Computed values

Q: What does a mean-field microkinetic model on optB88-vdW//rev-vdW-DF2 (worse than guessing on published processes) give for MoSi2 thermal ALD using MoI4 as the first precursor and SiH3N(CH3)2 as the second, on the Mo/Si-terminated tetragonal MoSi2(110) substrate (doses: 10 Pa for 2 s then 100 Pa for 10 s, with 5 s purges) (remark: this model missed its lab check; growth from the precursor alone may be false; some by-products' volatility is assumed; saturation is unsure, as dense layers rebuild the surface; no growth of MoSi2; that may be false, as this functional puts deposition too far uphill; not yet steady)?
A: The net Mo growth per cycle (200 °C) is 0.017 atoms/nm² and the net Si growth per cycle (200 °C) is 0.034 atoms/nm².